| Compound | Space group | Theory | Result |
|---|---|---|---|
| tetragonal Ca₄ScSe₅ | #139 | r²SCAN+rVV10 | maximum ρλ over the transport axes 282 ×10⁻¹⁶ Ω m² |
| tetragonal Ti₂MnIr | #123 | DFT-r2SCAN | maximum ρλ over the transport axes 42.0 ×10⁻¹⁶ Ω m² |
| tetragonal YCrAl₅ | #123 | DFT-r2SCAN | maximum ρλ over the transport axes 16.9 ×10⁻¹⁶ Ω m²; charge-current spin polarization Pj -29 % |
| monoclinic Zr₆NbRh₂ | #12 | DFT-r2SCAN | maximum ρλ over the transport axes 20.7 ×10⁻¹⁶ Ω m² |